{"formula": "pristine (110) facet of Ta", "case": "ordered monolayer of the alkyne C10H18 (R-C≡CH → RCC* + ½ H2, R = octyl), 3.72 molecules per nm², 2 per cell", "xc": "r2SCAN+rVV10 on rev-vdW-DF2 geometries", "remark": "this kind of calculation missed its lab check; such changes were mostly too negative", "work function change upon coating [eV]": -1.14}
{"formula": "pristine (0001) facet of Ti", "case": "ordered monolayer of the carboxylic acid C7H6O2 (R-COOH → RCOO* + ½ H2, R = phenyl), 3.37 molecules per nm², 1 per cell", "xc": "optB88-vdW on rev-vdW-DF2 geometries", "remark": "this kind of calculation missed its lab check; r2SCAN+rVV10's magnetism here may be an artefact; such changes were mostly too negative; noisy by about 0.05 eV; a carboxylate has bent over, and binds through its carbon too; without spin, though the layer may be magnetic", "work function change upon coating [eV]": -1.21}
{"formula": "pristine (111) facet of Ir", "case": "ordered monolayer of the thiol C10H5F17S (R-SH → RS* + ½ H2, R = 1H,1H,2H,2H-perfluorodecyl), 3.14 molecules per nm², 2 per cell", "xc": "r2SCAN+rVV10 on rev-vdW-DF2 geometries", "remark": "this kind of calculation missed its lab check; such changes were mostly too negative", "work function change upon coating [eV]": -0.46}
{"formula": "clean wurtzite ZnO(10-10)", "case": "ordered monolayer of the carboxylic acid C7H5F9O2 (R-COOH → RCOO* + H*, R = 1H,1H,2H,2H-perfluorohexyl, H* on a surface anion), 2.98 molecules per nm², 1 per cell", "xc": "r2SCAN+rVV10 on rev-vdW-DF2 geometries", "remark": "this kind of calculation missed its lab check; such changes were mostly too negative", "coating-induced work function change Δφ from the vacuum level shift under flat-band conditions [eV]": 0.51}
{"formula": "bare tetragonal SrTiO3(001), TiO2-ended", "case": "ordered monolayer of the alcohol C12H26O (R-OH → RO* + H*, R = dodecyl, H* on a surface anion), 3.3 molecules per nm², 1 per cell", "xc": "rev-vdW-DF2", "remark": "this kind of calculation missed its lab check; such changes were mostly too negative", "coating-induced work function change Δφ from the vacuum level shift under flat-band conditions [eV]": -0.65}
{"formula": "unmodified RuO₂ (110) surface", "case": "ordered monolayer of the phosphonic acid C8H19O3P (R-PO(OH)2 → RPO3H* + H*, R = octyl, H* on a surface anion), 5.1 molecules per nm², 2 per cell", "xc": "rev-vdW-DF2", "remark": "this kind of calculation missed its lab check; r2SCAN+rVV10's magnetism here may be an artefact; such changes were mostly too negative; not every molecule is bonded to the surface; protons moved, so the layer isn't quite the equation's product; without spin, though the layer may be magnetic", "work function change upon coating [eV]": -0.71}
{"formula": "unmodified RuAl (110) surface", "case": "ordered monolayer of the sulfonic acid C18H38O3S (R-SO3H → RSO3* + ½ H2, R = octadecyl), 3.19 molecules per nm², 2 per cell", "xc": "optB88-vdW on rev-vdW-DF2 geometries", "remark": "this kind of calculation missed its lab check; r2SCAN+rVV10's magnetism here may be an artefact; such changes were mostly too negative; noisy by about 0.05 eV", "work function change upon coating [eV]": -0.93}
{"formula": "bare ZrN(100)", "case": "ordered monolayer of the phosphonic acid C8H19O3P (R-PO(OH)2 → RPO3H* + ½ H2, R = octyl), 4.77 molecules per nm², 1 per cell", "xc": "rev-vdW-DF2", "remark": "this kind of calculation missed its lab check; such changes were mostly too negative", "work function change upon coating [eV]": 0.19}
{"formula": "bare hexagonal La₂O₃(0001)", "case": "ordered monolayer of the carboxylic acid C5H10O2 (R-COOH → RCOO* + H*, R = butyl, H* on a surface anion), 2.99 molecules per nm², 2 per cell", "xc": "BEEF-vdW on rev-vdW-DF2 geometries", "remark": "this kind of calculation missed its lab check; such changes were mostly too negative; includes a rearrangement of the surface", "coating-induced work function change Δφ from the vacuum level shift under flat-band conditions [eV]": -0.82}
{"formula": "bare Ag(111)", "case": "ordered monolayer of the thiol C12H23F3S (R-SH → RS* + ½ H2, R = 12,12,12-trifluorododecyl), 3.47 molecules per nm², 1 per cell", "xc": "optB88-vdW on rev-vdW-DF2 geometries", "remark": "this kind of calculation missed its lab check; without the metal adatoms that real thiolates bind; such changes were mostly too negative; noisy by about 0.05 eV", "work function change upon coating [eV]": 0.45}
{"formula": "Ge(111), with one H on each top Ge atom", "case": "ordered monolayer of the alkyne C8H6 (Ge-H* + R-C≡CH → Ge-CH=CHR*, R = phenyl), 4.81 molecules per nm², 2 per cell", "xc": "BEEF-vdW on rev-vdW-DF2 geometries", "remark": "this kind of calculation missed its lab check; such changes were mostly too negative", "coating-induced work function change Δφ from the vacuum level shift under flat-band conditions [eV]": -1.02}
{"formula": "pristine (110) facet of Mo", "case": "ordered monolayer of the carboxylic acid C11H5F17O2 (R-COOH → RCOO* + ½ H2, R = 1H,1H,2H,2H-perfluorodecyl), 3.58 molecules per nm², 1 per cell", "xc": "rev-vdW-DF2", "remark": "this kind of calculation missed its lab check; such changes were mostly too negative; a carboxylate has bent over, and binds through its carbon too", "work function change upon coating [eV]": 0.82}
{"formula": "bare β-Mo₂N(001)", "case": "ordered monolayer of the amine C8H19N (R-NH2 → RNH2*, R = octyl), 5.54 molecules per nm², 1 per cell", "xc": "BEEF-vdW on rev-vdW-DF2 geometries", "remark": "this kind of calculation missed its lab check; r2SCAN+rVV10's magnetism here may be an artefact; such changes were mostly too negative; its size may be too small, as electrons can leak through the layer", "work function change upon coating [eV]": -2.15}
{"formula": "clean rutile GeO₂(110) slab", "case": "ordered monolayer of the alcohol C10H5F17O (R-OH → RO* + H*, R = 1H,1H,2H,2H-perfluorodecyl, H* on a surface anion), 3.74 molecules per nm², 2 per cell", "xc": "r2SCAN+rVV10 on rev-vdW-DF2 geometries", "remark": "this kind of calculation missed its lab check; sensitive to the slab's thickness; such changes were mostly too negative; protons moved, so the layer isn't quite the equation's product", "coating-induced work function change Δφ from the vacuum level shift under flat-band conditions [eV]": -0.81}
{"formula": "bare Al(111)", "case": "ordered monolayer of the phosphonic acid C8H19O3P (R-PO(OH)2 → RPO3* + H2, R = octyl), 4.15 molecules per nm², 2 per cell", "xc": "rev-vdW-DF2", "remark": "this kind of calculation missed its lab check; such changes were mostly too negative; a thicker slab binds a little more weakly", "work function change upon coating [eV]": -1.11}
{"formula": "theta-TaN(0001) terminated by Ta", "case": "ordered monolayer of the carboxylic acid C7H6O2 (R-COOH → RCOO* + ½ H2, R = phenyl), 3.36 molecules per nm², 1 per cell", "xc": "r2SCAN+rVV10 on rev-vdW-DF2 geometries", "remark": "this kind of calculation missed its lab check; such changes were mostly too negative; a carboxylate has bent over, and binds through its carbon too", "work function change upon coating [eV]": -2.15}
{"formula": "Si(111), with one OH on each top Si atom", "case": "ordered monolayer of the aminosilane C16H37NSi (O-H* + R-SiMe2(NMe2) → O-SiMe2R* + HNMe2, R = dodecyl), 2.23 molecules per nm², 2 per cell", "xc": "r2SCAN+rVV10 on rev-vdW-DF2 geometries", "remark": "this kind of calculation missed its lab check; such changes were mostly too negative", "coating-induced work function change Δφ from the vacuum level shift under flat-band conditions [eV]": -0.17}
{"formula": "bare GaN(10-10)", "case": "ordered monolayer of the amine C10H6F17N (R-NH2 → RNH2*, R = 1H,1H,2H,2H-perfluorodecyl), 2.43 molecules per nm², 2 per cell", "xc": "BEEF-vdW on rev-vdW-DF2 geometries", "remark": "this kind of calculation missed its lab check; such changes were mostly too negative; protons moved, so the layer isn't quite the equation's product", "coating-induced work function change Δφ from the vacuum level shift under flat-band conditions [eV]": 0.20}
{"formula": "pristine (111) facet of Au", "case": "ordered monolayer of the carboxylic acid C3H6O2 (R-COOH → RCOO* + ½ H2, R = ethyl), 5.49 molecules per nm², 2 per cell", "xc": "BEEF-vdW on rev-vdW-DF2 geometries", "remark": "this kind of calculation missed its lab check; such changes were mostly too negative; without the herringbone reconstruction", "work function change upon coating [eV]": -0.63}
{"formula": "pristine (111) facet of Ni", "case": "ordered monolayer of the carboxylic acid C3H6O2 (R-COOH → RCOO* + ½ H2, R = ethyl), 3.85 molecules per nm², 1 per cell", "xc": "optB88-vdW on rev-vdW-DF2 geometries", "remark": "this kind of calculation missed its lab check; such changes were mostly too negative; noisy by about 0.05 eV", "work function change upon coating [eV]": -1.36}
{"formula": "bare MgO(100)", "case": "ordered monolayer of the amine C12H27N (R-NH2 → RNH2*, R = dodecyl), 3.79 molecules per nm², 1 per cell", "xc": "optB88-vdW on rev-vdW-DF2 geometries", "remark": "this kind of calculation missed its lab check; such changes were mostly too negative", "coating-induced work function change Δφ from the vacuum level shift under flat-band conditions [eV]": -1.33}
{"formula": "bare CoSi2(111), ending in a Si-Co-Si trilayer", "case": "ordered monolayer of the carboxylic acid C9H18O2 (R-COOH → RCOO* + ½ H2, R = octyl), 3.28 molecules per nm², 2 per cell", "xc": "optB88-vdW on rev-vdW-DF2 geometries", "remark": "this kind of calculation missed its lab check; such changes were mostly too negative; noisy by about 0.05 eV", "work function change upon coating [eV]": -2.18}
{"formula": "pristine (100) facet of Cu", "case": "ordered monolayer of the amine C6H7N (R-NH2 → RNH2*, R = phenyl), 4.51 molecules per nm², 2 per cell", "xc": "rev-vdW-DF2", "remark": "this kind of calculation missed its lab check; such changes were mostly too negative; not every molecule is bonded to the surface", "work function change upon coating [eV]": -1.31}
{"formula": "bare AlN(10-10)", "case": "ordered monolayer of the sulfonic acid C10H5F17O3S (R-SO3H → RSO3* + H*, R = 1H,1H,2H,2H-perfluorodecyl, H* on a surface anion), 2.59 molecules per nm², 2 per cell", "xc": "BEEF-vdW on rev-vdW-DF2 geometries", "remark": "this kind of calculation missed its lab check; such changes were mostly too negative", "coating-induced work function change Δφ from the vacuum level shift under flat-band conditions [eV]": 0.32}